We ran PBEsol on SnCoTi [No. 62] (remark: without LO-TO splitting) and found that its maximum zone-center phonon frequency (no LO-TO splitting) is 284 cm-1.
We ran MACE-MPA-0 (machine-learned potential) on Mo2NbTa [No. 35] (remark: without LO-TO splitting) and found that its maximum zone-center phonon frequency (no LO-TO splitting) is 230 cm-1.
When TiBa2Se4 [No. 139] is calculated with PET-OMat-S (machine-learned potential) (remark: without LO-TO splitting), the maximum zone-center phonon frequency (no LO-TO splitting) is 192 cm-1.
We ran r2SCAN on MnYGe [No. 129] (remark: doubtful; without LO-TO splitting) and found that its maximum zone-center phonon frequency (no LO-TO splitting) is 213 cm-1.
We ran PBEsol on Sn2HfMg [No. 166] (remark: without LO-TO splitting) and found that its maximum zone-center phonon frequency (no LO-TO splitting) is 256 cm-1.
When Cu9Ca2Sr [No. 12] is calculated with PBEsol (remark: doubtful: it relaxed to a cell whose proportions differ from the given one's by over 8%; without LO-TO splitting), the maximum zone-center phonon frequency (no LO-TO splitting) is 231 cm-1.
When AgPd2Mg7 [No. 156] is calculated with MACE-MPA-0 (machine-learned potential) (remark: without LO-TO splitting), the maximum zone-center phonon frequency (no LO-TO splitting) is 292 cm-1.
When MoW2Nb8 [No. 12] is calculated with MACE-MPA-0 (machine-learned potential) (remark: without LO-TO splitting), the maximum zone-center phonon frequency (no LO-TO splitting) is 233 cm-1.
We ran PBEsol on TaTi2Zr3N6 [No. 12] (remark: without LO-TO splitting) and found that its maximum zone-center phonon frequency (no LO-TO splitting) is 569 cm-1.
When InCuPd2Sc4 [No. 166] is calculated with PBEsol (remark: without LO-TO splitting), the maximum zone-center phonon frequency (no LO-TO splitting) is 232 cm-1.
We ran PBEsol on In4AgMg5 [No. 123] (remark: without LO-TO splitting) and found that its maximum zone-center phonon frequency (no LO-TO splitting) is 221 cm-1.
We ran MACE-MPA-0 (machine-learned potential) on HgCaSrAs2 [No. 36] (remark: without LO-TO splitting) and found that its maximum zone-center phonon frequency (no LO-TO splitting) is 216 cm-1.
When Zn2Cu2Ca [No. 139] is calculated with PBEsol (remark: without LO-TO splitting), the maximum zone-center phonon frequency (no LO-TO splitting) is 236 cm-1.
When CuLaBaS3 [No. 11] is calculated with MACE-MPA-0 (machine-learned potential) (remark: without LO-TO splitting), the maximum zone-center phonon frequency (no LO-TO splitting) is 271 cm-1.
When SnNi5 [No. 65] is calculated with MACE-MPA-0 (machine-learned potential) (remark: without LO-TO splitting), the maximum zone-center phonon frequency (no LO-TO splitting) is 245 cm-1.
When Ni2Ta2GeSi [No. 26] is calculated with SevenNet-0 (machine-learned potential) (remark: without LO-TO splitting), the maximum zone-center phonon frequency (no LO-TO splitting) is 355 cm-1.
We ran MACE-MPA-0 (machine-learned potential) on In3Ca2 [No. 43] (remark: without LO-TO splitting) and found that its maximum zone-center phonon frequency (no LO-TO splitting) is 154 cm-1.
We ran PET-MAD-S 1.6 (machine-learned potential) on Rh2B [Pnnm] (remark: doubtful: it relaxed to a cell whose proportions differ from the given one's by over 8%; without LO-TO splitting) and found that its maximum zone-center phonon frequency (no LO-TO splitting) is 618 cm-1.
We ran PBEsol on NiPt2PdGe2 [No. 156] (remark: without LO-TO splitting) and found that its maximum zone-center phonon frequency (no LO-TO splitting) is 258 cm-1.
When Ti6CN2 [No. 136] is calculated with PET-MAD-S 1.6 (machine-learned potential) (remark: without LO-TO splitting), the maximum zone-center phonon frequency (no LO-TO splitting) is 650 cm-1.
We ran MEAM (force field) on CoCr8 [No. 139] (remark: without LO-TO splitting) and found that its maximum zone-center phonon frequency (no LO-TO splitting) is 299 cm-1.
We ran PET-OMat-S (machine-learned potential) on SnRhIrLaP [No. 129] (remark: without LO-TO splitting) and found that its maximum zone-center phonon frequency (no LO-TO splitting) is 413 cm-1.
When Al2GaPdRh2Hf3 [No. 38] is calculated with PET-MAD-S 1.6 (machine-learned potential) (remark: without LO-TO splitting), the maximum zone-center phonon frequency (no LO-TO splitting) is 335 cm-1.
We ran PET-OMat-S (machine-learned potential) on Nb2TiHfGe2 [No. 107] (remark: without LO-TO splitting) and found that its maximum zone-center phonon frequency (no LO-TO splitting) is 295 cm-1.
When Cr4AuGaC2 [P-6m2] is calculated with MACE-MPA-0 (machine-learned potential) (remark: without LO-TO splitting), the maximum zone-center phonon frequency (no LO-TO splitting) is 487 cm-1.
We ran PBEsol on Mg2CaS3 [No. 71] (remark: without LO-TO splitting) and found that its maximum zone-center phonon frequency (no LO-TO splitting) is 326 cm-1.
When Ga6Ni5 [No. 71] is calculated with SevenNet-0 (machine-learned potential) (remark: without LO-TO splitting), the maximum zone-center phonon frequency (no LO-TO splitting) is 248 cm-1.
We ran PBEsol on GaIr3Hf3Ge2 [No. 189] (remark: without LO-TO splitting) and found that its maximum zone-center phonon frequency (no LO-TO splitting) is 276 cm-1.
We ran MACE-MPA-0 (machine-learned potential) on CoVSrP2 [No. 119] (remark: without LO-TO splitting) and found that its maximum zone-center phonon frequency (no LO-TO splitting) is 350 cm-1.
We ran PBEsol on Sc5GeS5 [No. 12] (remark: without LO-TO splitting) and found that its maximum zone-center phonon frequency (no LO-TO splitting) is 320 cm-1.
When AlPtCoIr [No. 99] is calculated with PBEsol (remark: without LO-TO splitting), the maximum zone-center phonon frequency (no LO-TO splitting) is 345 cm-1.
We ran PBEsol on LiRuO3 [R3c] (remark: without LO-TO splitting) and found that its maximum zone-center phonon frequency (no LO-TO splitting) is 699 cm-1.